| Compound | Space group | Method | Result | measured |
|---|---|---|---|---|
| Mg2Rh5SiB2 | P4/mbm | PBEsol, quasi-harmonic to first order | PBEsol coefficient of linear thermal expansion (CLTE) at 300 K, averaged over the three axes 8.9 ppm/K; average linear thermal expansion coefficient from 300 to 1000 K calculated with PBEsol 9.9 ppm/K; mode-averaged Grüneisen parameter at 300 K calculated with the PBEsol functional 1.97; PBEsol thermal pressure coefficient at 300 K 5.72 MPa/K | - |
| PbI2 | Pca21 | r2SCAN+rVV10 | E_f -0.70 eV per atom | PbI2 (CdI2 type, P-3m1): formation enthalpy = -41.85 kcal/mol (298 K) |